First-principles data

crystal	symmetry	case	functional	remark	result
V2CrMo	P4/mmm	-	GGA-PBEsol	-	c13 154.9 GPa; c33 404.7 GPa; c44 49.45 GPa; isotropic Poisson ratio (VRH) 0.361; aggregate compressional wave velocity V_P 6.489 km s⁻¹; S-wave velocity of the polycrystalline material 3.027 km s⁻¹
PbZn4S3Se2	I-4m2	-	GGA-PBEsol	doubtful	harmonic mean of the directional hole effective masses 0.902 m_0
C7H6N4Te	P-1	-	r2SCAN+D4	-	V/N 11.4 Å³ per atom
LiNbOsSn	F-43m	-	PET-OMAD-S (machine-learned potential)	-	aggregate compressional wave velocity V_P 4.810 km s⁻¹; S-wave velocity of the polycrystalline material 2.413 km s⁻¹; Θ_D (elastic) 322.4 K
CoCu4Sn7	Cmm2	-	GGA-PBEsol	-	V/N 19.0 Å³ per atom
hcp Nb	-	-	HISS	-	mean density of states in a window of roughly ±0.2 eV centred on E_F 1.023 states/eV per atom; average band velocity magnitude at E_F 5.768 10⁵ m/s; energy relative to the body-centred cubic (bcc) structure 313.1 meV per atom
PbSi4O9	P-6c2	-	GGA-PBEsol	-	ΔE_f -2.63 eV per atom
ScSiO	R-3m	-	GW (G₀W₀@r2SCAN)	-	theoretical E_gap 1.04 eV
2H-SnS2	P-3m1	+3.6% shear strain between [1-100] and [11-20]	DFT-LDA	-	harmonic mean of the directional hole effective masses 1.111 m_0
BaLaFeRuO6	I-4	-	r²SCAN	-	theoretical E_gap 0.00 eV
HfCuIn	P-62m	+1.5% biaxial strain in the (0001) plane	PET-OMat-S (machine-learned potential)	-	V/N 18.5 Å³ per atom
Ba4SiGe3	Cm	+0.8% uniaxial strain along [010]	r²SCAN	-	cell parameter a 10.14 Å; unit-cell edge length b 8.617 Å; c-axis length 6.534 Å; theoretical density 5.019 g/cm3; average nearest-neighbour interatomic distance 3.019 Å; minimum first-shell distance around Ge 2.577 Å